First-principles data

- gaseous MoCl2(OMe)⁺, triplet, cation of: dichloro(methoxo)molybdenum: PBE0-D3(BJ)//ωB97X-D3(BJ) (remark: the singlet is spin-contaminated, so the true gap is probably about twice this) Eel(S = 0) − Eel(S = 1) 0.28 eV